{"compound": "Ta2ZrMoSi2", "space_group": "No. 42", "method": "PET-MAD-S 1.6 (machine-learned potential)", "bulk modulus [GPa]": 159}
{"compound": "Ga2AlInAs3Sb", "space_group": "Cm", "system": "+2% biaxial strain in the (100) plane, other dimensions held", "method": "r²SCAN", "lowest optical phonon at the zone centre (negative if imaginary) [cm⁻¹]": 69.51}
{"compound": "HfMgN2", "space_group": "No. 166", "system": "-0.5% uniaxial strain along [0001]", "method": "LDA (VWN)", "calculated band gap [eV]": 1.1}
{"compound": "GaAuLaBa", "space_group": "No. 216", "method": "MS-PBEl", "volume [Å³ per atom]": 29}
{"compound": "Al2Co3V", "space_group": "No. 123", "system": "-2.4% uniaxial strain along [001]", "method": "LDA", "net moment [μB per atom]": 0.2}
{"compound": "MoZrS4", "space_group": "No. 8", "method": "r²SCAN+D3(BJ)-ATM", "volume [Å³ per atom]": 20}
{"compound": "CaO2", "space_group": "C2/c", "system": "-1.5% biaxial strain in the (001) plane", "method": "PET-OMat-S (machine-learned potential)", "energy relative to the unstrained cell [meV/atom]": 3.446, "mean in-plane stress, positive in tension [GPa]": -2.942}
{"compound": "Cu2Ni3Ti", "space_group": "No. 123", "method": "LDA", "density of states within about 0.2 eV of the Fermi level [states/eV per atom]": 0.514}
{"compound": "NiZr3", "space_group": "No. 123", "method": "OFR2", "density of states within about 0.2 eV of the Fermi level [states/eV per atom]": 0.808, "mean Fermi velocity [10⁵ m/s]": 3.316}
{"compound": "HgZnSSe", "space_group": "P3m1", "system": "+3% biaxial strain in the (0001) plane", "method": "AM05", "volume [Å³ per atom]": 25}
{"compound": "PdRb2F2IBr", "space_group": "No. 6", "method": "SevenNet-0 (machine-learned potential)", "volume [Å³ per atom]": 31}
{"compound": "Mo2Si2C", "space_group": "No. 194", "method": "r²SCAN+rVV10+SOC", "energy of formation [eV per atom]": -0.1}